* C16H12CdCl2N4O2 (C2/c): r²SCAN+rVV10 shear modulus 7.2 GPa, elastic modulus (E) 18.7 GPa, Poisson's ratio (μ) 0.29, crystal density 2.01 g/cm3, bulk modulus (K) 13.6 GPa, universal anisotropy index (5G_V/GR + KV/KR − 6) 2.7
* La4BiSb2Se (P2/m): r²SCAN+rVV10 shear modulus 34.0 GPa, elastic modulus (E) 85.8 GPa, Poisson's ratio (μ) 0.26, crystal density 6.73 g/cm3, bulk modulus (K) 59.9 GPa, universal anisotropy index (5G_V/GR + KV/KR − 6) 1.6